DFT results

* TiTaSi4 in F222, (110) surface, 4.2 Å film: DFT-PBE mean distance to the nearest neighbour 2.519 Å, distance between the film's outermost nuclei 2.337 Å, shortest distance between two atoms 2.474 Å
* TiPdSi (titanium palladium silicide) in #216, (110) facet, 8.2 Å thick film: DFT-PBEsol mean distance to the nearest neighbour 2.449 Å, distance between the film's outermost nuclei 6.127 Å, shortest distance between two atoms 2.409 Å
* intermetallic Mg<sub>2</sub>Ag, (001)-oriented slab, thickness ≈ 10 Å, Li substituted for the outermost Mg: DFT-PBEsol mean distance to the nearest neighbour 2.786 Å, height between the outermost atoms 8.048 Å, distance from a replaced site to the nearest atom of the rest of the film 2.778 Å
* CdZnCl<sub>4</sub> (cadmium zinc chloride) in #12, 2D sheet, 2-layer-thick film: PBE+D3(BJ) mean distance to the nearest neighbour 2.513 Å, height between the outermost atoms 8.980 Å, mean spacing of the layers 5.919 Å